Simulation summary

We ran r2SCAN+rVV10 on layered hexagonal AlN alloyed with Zn and Si (16.7% and 16.7% of the cation sublattice, respectively), flat layers imposed (pinned to the wurtzite polymorph's (0001) surface mesh, biaxial in-plane strain of +2%, cation disorder from a single Al32Zn8Si8N48 SQS) and found that its effective coordination number of aluminum is 3.7, its mean bond distance of Al to its bonded neighbours is 1.862 Å, its effective coordination number of zinc is 3.8, its mean bond distance of Zn to its bonded neighbours is 1.967 Å, its effective coordination number of silicon is 3.5 and its mean bond distance of Si to its bonded neighbours is 1.746 Å.

When rock salt AlN with As on 2.08% of the anion sites (Al48N47As supercell, zero stress) is calculated with r2SCAN+rVV10, the effective coordination number of aluminum is 5.9, the mean bond distance of Al to its bonded neighbours is 2.028 Å, the effective coordination number of nitrogen is 5.9, the mean bond distance of N to its bonded neighbours is 2.026 Å, the effective coordination number of arsenic is 6.0 and the mean bond distance of As to its bonded neighbours is 2.229 Å.

When P-doped layered hexagonal AlN, held flat, with P on 4.17% of anion sites (Al48P2N46 supercell, zero stress) is calculated with r2SCAN+rVV10, the effective coordination number of aluminum is 4.5, the mean bond distance of Al to its bonded neighbours is 1.955 Å, the effective coordination number of nitrogen is 4.5, the mean bond distance of N to its bonded neighbours is 1.949 Å, the effective coordination number of phosphorus is 4.9 and the mean bond distance of P to its bonded neighbours is 2.176 Å.

We ran r2SCAN+rVV10 on NaCl-type Al0.75Sc0.25N with calcium substituting for 4.17% of the cations and oxygen for 4.17% of the anions (zero stress, one Al34Sc12Ca2N46O2 special quasirandom structure (SQS)) and found that its effective coordination number of aluminum is 5.8, its mean bond distance of Al to its bonded neighbours is 2.061 Å, its effective coordination number of scandium is 5.9, its mean bond distance of Sc to its bonded neighbours is 2.158 Å, its effective coordination number of calcium is 5.9 and its mean bond distance of Ca to its bonded neighbours is 2.227 Å.

We ran r2SCAN+rVV10 on layered hexagonal AlN alloyed with Mg and Zr (16.7% and 16.7% of the cation sublattice, respectively), flat layers imposed (pinned to the wurtzite polymorph's (0001) surface mesh, biaxial in-plane strain of -2%, cation disorder from a single Al32Mg8Zr8N48 SQS) and found that its effective coordination number of aluminum is 3.3, its mean bond distance of Al to its bonded neighbours is 1.804 Å, its effective coordination number of magnesium is 3.5, its mean bond distance of Mg to its bonded neighbours is 1.946 Å, its effective coordination number of zirconium is 4.0 and its mean bond distance of Zr to its bonded neighbours is 2.015 Å.

We ran r2SCAN+rVV10 on Al0.75Sc0.25N:Zr with compensating cation vacancies, layered hexagonal with the layers fixed flat, cation-site fractions 6.25% Zr and 2.08% vacant (pinned to the wurtzite polymorph's (0001) surface mesh, biaxial in-plane strain of 0%, cation disorder from a single Al32Sc12Zr3N48 SQS) and found that its effective coordination number of aluminum is 3.6, its mean bond distance of Al to its bonded neighbours is 1.864 Å, its effective coordination number of scandium is 4.3, its mean bond distance of Sc to its bonded neighbours is 2.053 Å, its effective coordination number of zirconium is 4.5 and its mean bond distance of Zr to its bonded neighbours is 2.053 Å.

We ran r2SCAN+rVV10 on (Al,W)-codoped HfO2 in the non-polar Pbcn phase, with Al on 6.25% and W on 3.12% of cation sites (zero stress, one Hf29Al2WO64 special quasirandom structure (SQS)) and found that its effective coordination number of aluminum is 5.9, its mean bond distance of Al to its bonded neighbours is 1.955 Å, its effective coordination number of hafnium is 5.8, its mean bond distance of Hf to its bonded neighbours is 2.077 Å, its effective coordination number of tungsten is 5.7 and its mean bond distance of W to its bonded neighbours is 1.909 Å.

When t-Hf0.75Zr0.25O2:Al (P42/nmc) with 6.25% Al on the cation sublattice and 1.56% charge-compensating V_O on the O sublattice (zero stress, one Hf23Zr7Al2O63 special quasirandom structure (SQS)) is calculated with r2SCAN+rVV10 (remark: the tetragonal cell is distorted, and is tetragonal only on average), the effective coordination number of aluminum is 4.2, the mean bond distance of Al to its bonded neighbours is 1.825 Å, the effective coordination number of hafnium is 6.5, the mean bond distance of Hf to its bonded neighbours is 2.126 Å, the effective coordination number of zirconium is 6.6 and the mean bond distance of Zr to its bonded neighbours is 2.144 Å.

When wurtzite-structure AlN containing 16.7 at.% indium and 16.7 at.% lanthanum relative to total cations (zero stress, one Al32In8La8N48 special quasirandom structure (SQS)) is calculated with r2SCAN+rVV10, the effective coordination number of aluminum is 3.9, the mean bond distance of Al to its bonded neighbours is 1.920 Å, the effective coordination number of indium is 4.0, the mean bond distance of In to its bonded neighbours is 2.151 Å, the effective coordination number of lanthanum is 4.1 and the mean bond distance of La to its bonded neighbours is 2.356 Å.

We ran r2SCAN+rVV10 on layered hexagonal AlN alloyed with Be and Zr (4.17% and 4.17% of the cation sublattice, respectively), flat layers imposed (zero stress, one Al44Be2Zr2N48 special quasirandom structure (SQS)) and found that its effective coordination number of aluminum is 4.6, its mean bond distance of Al to its bonded neighbours is 1.944 Å, its effective coordination number of beryllium is 3.8, its mean bond distance of Be to its bonded neighbours is 1.871 Å, its effective coordination number of zirconium is 4.8 and its mean bond distance of Zr to its bonded neighbours is 2.077 Å.

When zinc blende Al0.75Sc0.25N co-doped with 4.17% Zn and 4.17% Hf on the cation sites (zero stress, one Al32Sc12Hf2Zn2N48 special quasirandom structure (SQS)) is calculated with r2SCAN+rVV10, the effective coordination number of aluminum is 4.0, the mean bond distance of Al to its bonded neighbours is 1.909 Å, the effective coordination number of scandium is 4.0, the mean bond distance of Sc to its bonded neighbours is 2.067 Å, the effective coordination number of zinc is 4.0 and the mean bond distance of Zn to its bonded neighbours is 2.030 Å.